At the HSE06@PBE level, InAl5N6 in #8 shows a theoretical E_gap of 3.9 eV.